Simulation summary

* CuRu$_4$Ti$_5$ (space group P4/m): r²SCAN+SOC density of states N(E) averaged over approximately E$_F$ ± 0.2 eV 0.655 states/eV per atom
* CaP$_2$SrZn(010) (space group Cmc2$_1$), 8.0 Å film: HSE electron affinity χ 1.61 eV
* cubic Hf3N4 (space group I-43d), neutral N vacancy, 28-atom cell, N-rich: GGA-PBEsol defect formation energy 3.45 eV
* Ba$_2$MnOS$_5$U (space group I4mm): HSE (remark: doubtful: it includes the strain energy of another functional's geometry) heat of formation -1.96 eV atom⁻¹
* MgPdY(001) (space group Pnma), 12.8 Å film: r²SCAN vacuum work function 3.09 eV
* LaVNiP2 (space group I-4m2), Ca substituting for La, 1 in 5: r²SCAN+rVV10 ΔE$_{sub}$ 0.85 eV
* Co$_3$Ni$_3$Ru(11$\bar{2}$0) (space group R3m), 5.0 Å film: GGA-PBEsol vacuum work function 4.56 eV
* NbSn2S6 (space group P-31m), sheet, 1 layer: HSE06+D3(BJ) (remark: doubtful: the cells may differ in a second way, such as a distortion that only some of them made, so their differences needn't come from the stated change) vacuum work function 6.09 eV
* Pb$_3$SSe$_4$Sn$_2$(100) (space group I4/mmm), 8.5 Å film: HSEsol (remark: doubtful: it includes the strain energy of another functional's geometry) surface energy γ 0.27 J/m²
* Cs4Ag2PBi (space group Amm2): HSE calculated maximum bandgap in the neighbourhood of the Fermi energy 1.533 eV, calculated highest occupied to lowest unoccupied eigenvalue gap 1.533 eV
* BiIn$_3$Te$_6$, neutral Te-site vacancy (V$_\text{Te}$) (site 4 of 6) in a sheet, 40-atom cell, from the pure elements: DFT-LDA (remark: doubtful: it includes the strain energy of another functional's geometry) defect formation energy 1.20 eV
* BaBiIn$_3$(100) (space group I4mm), 9.8 Å film: GGA-PBEsol (remark: doubtful: the cells may differ in a second way, such as a distortion that only some of them made, so their differences needn't come from the stated change) height difference between the highest and lowest nuclei in the film 7.723 Å